Simulation summary

crystal & symmetry & measured & theory & formation energy from the elements [eV per atom] \\
\hline
Hf-Os-Ir compound Hf$_{5}$Os$_{4}$Ir & #123 & - & DFT-PBE & -0.7 \\
Ni$_{3}$IrO$_{6}$ (nickel iridium oxide) & #148 & - & r²SCAN+U & -1.0 \\
Tm-Mg-Tl compound TmMg$_{5}$Tl$_{3}$ & #42 & - & DFT-r2SCAN & -0.1 \\
ordered Cd$_{0.75}$Zn$_{0.25}$S & #215 & - & r²SCANh & -0.9 \\
La2C6Sb & P-3m1 & - & r²SCAN+rVV10 & -0.4 \\
MnO & P-6m2 & MnO (manganosite, Fm-3m): formation enthalpy -92 kcal/mol (298 K) & r²SCAN+U & -1.9 \\
Mg-Ag-Ga compound MgAgGa & #62 & - & DFT-r2SCAN & -0.1 \\
Ca-Cd-Sn compound Ca$_{5}$CdSn$_{3}$ & #63 & - & DFT-r2SCAN & -0.5 \\